Task: estimate the DFT-PBEsol result for interstitial Zn in cubic InAs in #216 (charge +2).
Answer: shortest Zn–As distance around Zn (×4) 2.61 Å and shortest Zn–In distance around Zn (×6) 3.18 Å